compound, space group, functional, remark, enthalpy of mixing ΔH_mix with respect to pure Fm-3m nickel and Fm-3m iron [meV per atom]
L10 NiFe, -, r²SCAN, doubtful: the cell and its end members may not have kept one structure, -477.5
L12 FeNi3, Pm-3m, LDA, doubtful: it includes the strain energy of another functional's geometry, -108.5